We ran r2SCAN+rVV10 on the etch step (*Si)2(*SiH)Si• + CH3Cl(g) → (*Si)2(*SiH)SiCl + CH3(g) (the dangling bond taking Cl from CH3Cl) on (2×1)-reconstructed Si(100) surface with each dimer atom capped by a single H (1.18 nm² surface cell) (remark: not checked against measurements) and found that its energy of adsorption before reaction (negative = favourable) is -0.24 eV, its energy of reaction for infinitely separated reactants and products is -0.62 eV, its ΔE_rxn from isolated reactants to adsorbed products (before desorption) is -0.67 eV and its desorption energy of the gas-phase product is 0.06 eV.

When the reaction O-H* + B(OiPr)3 → O-B(OiPr)2* + iPrOH (first ligand exchange) on α-cristobalite SiO2(101) with 4.9 single silanols per nm² (1.63 nm² cell) is calculated with HSE06-D3(BJ)//r2SCAN+rVV10 (remark: not checked against measurements), the pre-reaction adsorption energy (negative = energetically favorable) is -1.03 eV, the energy of reaction ΔE_r (reactants and products both separated) is -0.61 eV, the E(adsorbed products before desorption) − E(separated reactants) is -1.25 eV and the desorption energy of the gas-phase product is 0.64 eV.

We ran r2SCAN+rVV10 on the reaction Ge-H* + Ta(NMe2)5 → Ge-NMe2* + TaH(NMe2)4 (ligand's swap with surface hydrogen) on Ge(100)-2×1 with both atoms of every dimer capped by a single H (1.28 nm² surface cell) (remark: not checked against measurements) and found that its ΔE_ads before reaction (negative if bound) is -0.84 eV, its E_rxn (separated products vs. separated reactants) is 0.50 eV, its energy of reaction from isolated reactants to adsorbed products, before any product desorbs is -0.20 eV and its desorption energy of the gaseous product is 0.70 eV.

We ran RPBE//r2SCAN+rVV10 on the reaction O-H* + BEt3 → O-BEt2* + C2H6 (first ligand exchange) on hydroxylated Al2O3(0001) of the α phase, with 15.3 bridging OH groups per nm² (1.37 nm² supercell) (remark: not checked against measurements) and found that its pre-reaction adsorption energy (negative = energetically favorable) is 0.42 eV and its reaction energy ΔE at the best site sampled, with reactants and products at infinite separation is -0.52 eV.